Computed values

TiSi2 [Fddd], free-standing 0.62 nm thick (010) film, with a the shortest axis and c the longest, 9 atomic layers, both faces Si-terminated and cut 0.72 Å above the next Ti layer, with 4.9 O atoms/nm² adsorbed in an ordered layer on the top face
functional: r2SCAN
Fermi-level DOS normalized per conductor atom: 0.348 states/(eV atom)

orthorhombic palladium silicide PdSi [Pnma, no. 62], unsupported Ø 0.47 nm nanowire with [010] axial orientation, made, wire stoichiometry Pd2Si2, 4 atoms in the 1D unit cell
functional: RPBE on rescaled r2SCAN geometries
Fermi-level density of states D(E_F) after broadening (E_F lying in the energy gap): 0.235 states/(eV atom)

hexagonal tantalum nitride TaN [P-6m2, no. 187], free-standing (0001) slab, 1.3 nm thick,, 9 atomic layers thick, Ta-terminated top and bottom, top side covered with 6.7 ordered O adatoms per nm²
functional: PBEsol on rescaled r2SCAN geometries
remark: a slightly lower magnetic state may exist
Fermi-level DOS normalized per conductor atom: 0.304 states/(eV atom)

RuAl [Pm-3m], randomly placed Sn atoms on Al sites, 25.0 per 100 lattice sites, or 50% of the Al sites
functional: PBEsol
N(E_F): 0.50 states/(eV atom)

trigonal intermetallic Cu2Al3 [P-3m1, no. 164], copper atoms randomly occupying aluminum lattice sites, 6.0 defects per 100 lattice sites, i.e. 10% of the Al sublattice
functional: PBEsol
N(E_F): 0.25 states/(eV atom)

amorphous Rh50Ti50, melt-quenched
functional: r2SCAN on PBEsol geometries
remark: a learned potential made the glass
electronic density of states at the Fermi energy: 0.76 states/(eV atom)

cubic intermetallic PtAl2 [Fm-3m, no. 225], free-standing (110) slab, 0.21 nm thick,, 1 monolayer
functional: PBEsol on rescaled r2SCAN geometries
N(E_F): 0.597 states/(eV atom)

Ru36Al54C10 as a non-crystalline solid, liquid-quenched
functional: LDA on PBEsol geometries
remark: some light atoms bonded to each other; not fully relaxed; a learned potential made the glass
electronic density of states at the Fermi energy: 0.35 states/(eV atom)